Computed values

With TASK, we obtain for interstitial H near the a-La2O3/a-SiO2 interface (5.3 Å into the amorphous La2O3 from interface 2, bonded to 1 O at charge +1, bonded to 3 La at charge -1) (remark: one site in one model; a metastable level in HSE06; the H stays a proton, with its electrons on the stack's own atoms; not converged with the cell's size; the same calculation in HSE06 missed its lab check) a Fermi level above the amorphous La2O3 VBM at which charge states +1 and 0 have equal formation energy of 4.25 eV and a Fermi level above the amorphous La2O3 VBM at which charge states 0 and -1 have equal formation energy of 1.48 eV.